Calculated properties

CuNb3O8 (space group P21/c), Mg on Cu's site by r²SCAN with HSE06 band edges (remark: further charges may be stable) => unpaired electrons (charge +1) 0.00, unpaired electrons (charge 0) 1
Mg2GaPN4 (space group Pmn21), nitrogen self-interstitial (N_i) by r²SCAN with HSE06 band edges => unpaired electrons (charge +1) 0.00, unpaired electrons (charge 0) 1, unpaired electrons (charge -1) 0.00
La2ZnPdO6 (space group P21/c), lanthanum on the palladium site (La_Pd) by r²SCAN with HSE06 band edges => unpaired electrons (charge +1) 0.00, unpaired electrons (charge 0) 1, unpaired electrons (charge -1) 0.00
pirquitasite (Ag2ZnSnS4) (space group I-4), zinc on the tin site (Zn_Sn) by r²SCAN with HSE06 band edges => unpaired electrons (charge +1) 1, unpaired electrons (charge 0) 0.00, unpaired electrons (charge -1) 1, unpaired electrons (charge -2) 0.00
SbAs3Se6 (space group P21/m), Ni on As's site, site 2e at 0.59 0.25 0.63 by r²SCAN+rVV10 with HSE06 band edges => unpaired electrons (charge +1) 0.00, unpaired electrons (charge 0) 1, unpaired electrons (charge -1) 2, unpaired electrons (charge -3) 0.00
CsOH (space group Pnma), K on Cs's site by r²SCAN with HSE06 band edges => unpaired electrons (charge 0) 0.00, unpaired electrons (charge -1) 1
K2GeF6 (space group P-3m1), oxygen dopant on a fluorine site (O_F) by r²SCAN with HSE06 band edges => unpaired electrons (charge +2) 1, unpaired electrons (charge +1) 0.00, unpaired electrons (charge 0) 1, unpaired electrons (charge -1) 0.00
wurtz-stannite Li2CdSnS4, nitrogen dopant on a sulfur site (N_S), site 2a: 0 0.68 0.63 by r²SCAN with HSE06 band edges => unpaired electrons (charge +3) 0.00, unpaired electrons (charge +2) 1, unpaired electrons (charge +1) 0.00, unpaired electrons (charge 0) 1, unpaired electrons (charge -1) 0.00